formula	space group	theory	result
Dy2V2O7	Fd-3m	r²SCAN+U	mean Bader basin volume (Dy) 12.8 Å³; mean Bader basin volume (V) 7.0 Å³; mean Bader basin volume (O) 12.2 Å³
trigonal MoBaTlF6	P-31c	r²SCAN+U	mean Bader basin volume (Tl) 30.1 Å³; mean Bader basin volume (Ba) 26.5 Å³; mean Bader basin volume (Mo) 13.2 Å³; mean Bader basin volume (F) 15.4 Å³
rhombohedral Ga4Ir2RuSr	R-3m	DFT-r2SCAN	mean Bader basin volume (Sr) 19.6 Å³; mean Bader basin volume (Ru) 15.6 Å³; mean Bader basin volume (Ir) 24.2 Å³; mean Bader basin volume (Ga) 14.5 Å³
cubic Ru4LaP12	Im-3	DFT-r2SCAN	mean Bader basin volume (La) 19.1 Å³; mean Bader basin volume (Ru) 15.0 Å³; mean Bader basin volume (P) 15.4 Å³
cubic AuCu4Dy	F-43m	DFT-r2SCAN	mean Bader basin volume (Dy) 14.7 Å³; mean Bader basin volume (Cu) 12.9 Å³; mean Bader basin volume (Au) 21.4 Å³
YCuMgSe3	P21/m	DFT-r2SCAN	mean Bader basin volume (Y) 15.4 Å³; mean Bader basin volume (Cu) 12.9 Å³; mean Bader basin volume (Mg) 6.0 Å³; mean Bader basin volume (Se) 31.5 Å³
tetragonal Ga3Zn5	I-4m2	DFT-r2SCAN	mean Bader basin volume (Zn) 14.6 Å³; mean Bader basin volume (Ga) 16.8 Å³
monoclinic Ga6NiMg2	C2/m	DFT-r2SCAN	mean Bader basin volume (Mg) 6.8 Å³; mean Bader basin volume (Ni) 17.3 Å³; mean Bader basin volume (Ga) 20.1 Å³